| Crystal | System | Theory | Remark | Most positive spin population of an individual fluorine atom from Hirshfeld analysis | Hirshfeld spin density on the diisopropylamido (NiPr2) ligand |
|---|---|---|---|---|---|
| gaseous WF5(NiPr2)⁺ | doublet, cation of: (diisopropylamido)pentafluorotungsten | ωB97X-D3(BJ) | the ion is at best metastable | 0.02 | 0.92 |